{"formula": "triclinic Li3Cu3P2S8", "sg": "P1", "xc": "DFT (r2SCAN)", "remark": "doubtful", "mh* (harmonic average over directions) [m_e]": 0.877}
{"formula": "trigonal Ga3SbAs4", "sg": "P3m1", "xc": "GFN1-xTB (tight binding)", "volume [Å^3/atom]": 25.3}